First-principles data

Calculations on the aqueous cleavage of the B-O bond of B(OH)F-OSi(OH)3 (a cluster model of borosilicate glass) by HF2⁻ with NH4⁺ (3 further explicit waters, etchant at 1 mol/L, its parts already together, an alternative to the lowest path found, associative path) with ωB97M-V/C-PCM//B3LYP-D4 (remark: this method missed its lab check) yield a ΔG‡(25 °C, largest rise from reactants or any earlier minimum) of 48.5 kJ mol⁻¹.